Calculations on Al substituting for Si in Si4Ge3C (space group P-43m) (25% Al) with GFN1-xTB (tight binding) yield a DOS near E$_{F}$ (about ±0.4 eV) of 0.389 states/eV per atom. Calculations on the hexagonal MoRuN$_{2}$(11$\bar{2}$0) surface (space group P6$_{3}$/mmc) (7.2 Å slab) with PW91 yield a DOS near E$_{F}$ (about ±0.2 eV) of 0.577 states/eV per atom. Calculations on neutral interstitial lithium (Li$_\text{i}$) in monoclinic ordered TaBr$_{2.5}$Cl$_{1.5}$ (space group Cm) (30 atoms/cell) with HSE06 yield a theoretical largest gap near E$_{F}$ of 0.853 eV, a theoretical electronic gap between occupied and empty levels of 0.254 eV, a total spin magnetic moment of the cell of 1 μ_B and a maximum local spin moment of 0.230 μ_B. Calculations on the monoclinic Hf$_{4}$PtCd(100) surface (space group C2/m) (22.6 Å slab) with r2SCAN (remark: doubtful: it includes the strain energy of another functional's geometry) yield a surface energy γ of 2.77 J m-2. With HSE06, we obtain for a neutral phosphorus interstitial (P$_\text{i}$) in tetragonal In$_{3}$P$_{2}$As (space group I$\bar{4}$m2) (30 atoms/cell) a theoretical largest gap near E$_{F}$ of 0.827 eV, a theoretical electronic gap between occupied and empty levels of 0.827 eV, a total spin magnetic moment of the cell of 1 μ_B and a maximum local spin moment of 0.173 μ_B. Calculations on copper on the cobalt site (Cu$_\text{Co}$) in L21 FeCo$_{2}$In (1-in-16 replacement) with PBEsol yield an a of 5.894 Å, a mean distance between the dopant and its 8 nearest neighbours of 2.575 Å and a volume change per atom of 0.540 %. Calculations on orthorhombic SnSi$_{2}$CGe$_{2}$ (space group Imm2) with PET-OMAD-S (machine-learned potential) yield a polycrystalline shear modulus in the Voigt-Reuss-Hill approximation of 37.93 GPa and a Young's modulus E in the Hill approximation of 99.85 GPa. With PBEsol, we obtain for the (101) surface of AlCu (space group P4/mmm) (10.7 Å film) a surface energy γ of 0.81 J m-2.